crystal  space group  functional  calculated smallest direct band-gap energy E$_{g}$,dir [eV]  calculated band gap with SOC [eV]
Ge$_{2}$SiN$_{4}$  R-3, #148  DFT-HSE06  4.53  4.49
Al$_{3}$GaSb$_{4}$  Pmn2$_{1}$, #31  DFT-HSE06  1.39  1.10